Calculated properties

According to r2SCAN, monoclinic La2Cu7Zn2Al [P2/m] has a real part of the relative permittivity at 633 nm of -10 and a dielectric loss factor ε″ at 633 nm wavelength of 9.4.

At the r2SCAN level, La4PdSn [P21/m] shows a shortest La–Pd bond length of 2.83 Å and a shortest La–Sn bond length of 3.31 Å.

According to r2SCAN+U+rVV10 shifted to the HSE06 gap, rhombohedral Li2CaMnI6 [R3] has a direct absorption onset at α = 1 μm⁻¹ of 4.37 eV, a calculated absorption edge offset above E_g of 0.13 eV, a direct absorption onset at α = 10 μm⁻¹ of 4.60 eV, an α_direct at λ = 589 nm of 0.00 per μm and a maximum theoretical PV efficiency for a 0.5-micrometer-thick absorber (direct absorption only) of 0.0 %.

According to r2SCAN, tetragonal Sr2PtAu3Al4 [P-4m2] has a shortest Au–Al bond length of 2.55 Å, a shortest Pt–Al bond length of 2.55 Å and a shortest Sr–Pt bond length of 3.40 Å.